With HISS, we obtain for interstitial H near the interface of SiO2 on the polar faces of GaN (5.0 Å into the GaN from interface 1, the Ga face, (0001), of GaN against SiO2, bonded to 1 N at charge +1, bonded to 3 Ga at charge -1) (remark: one site in one model; one charge is only metastable; the same calculation in HSE06 missed its lab check) a thermodynamic charge-state transition energy (+1/0) from the valence band top of GaN of 4.30 eV.
Calculations on a Ga vacancy near the interface of Al2O3 on GaN(0001) (3.4 Å into the GaN from interface 1, the Ga face, (0001), of GaN against Al2O3, at a site bonded to 4 N) with HSE (remark: one site in one model; a metastable level; not converged with the cell's size; this method missed its lab check) yield a thermodynamic charge-state transition energy (-2/-3) from the valence band top of GaN of 1.60 eV, a conduction band minimum of GaN minus the (-2/-3) charge transition level of 1.61 eV, a (-2/-3) charge transition level above the a-Al2O3 VBM of 2.00 eV and a depth of the (-2/-3) defect level below the conduction band edge of amorphous Al2O3 of 3.44 eV.
With HISS, we obtain for interstitial hydrogen near the interfaces of Si3N4 with the two polar faces of GaN (5.4 Å into the GaN from interface 2, the N face, (000-1), of GaN against Si3N4, bonded to 1 Ga + 1 N at charge +1, bonded to 3 Ga at charge -1) (remark: one site in one model; the same calculation in HSE06 missed its lab check) a thermodynamic charge-state transition energy (+1/-1) from the valence band top of GaN of 3.23 eV.